[r²SCAN+rVV10] zinc-blende CdTe (F-43m), O interstitial defect: Bader charge on O for defect charge state q = 0 = -1.15 e, Bader charge on O for defect charge state q = -2 = -1.24 e
[r²SCAN+rVV10] clean GaAs(111)A-2×2, neutral O atom on As's site, 1.66 nm² cell (remark: includes a rearrangement of the surface): Bader charge of the O atom (in the second atomic layer (a fourfold site)) = -1.30 e, Bader charge of the O atom (in the second atomic layer (a threefold site)) = -1.29 e, Bader charge of the O atom in the fourth atomic layer = -1.29 e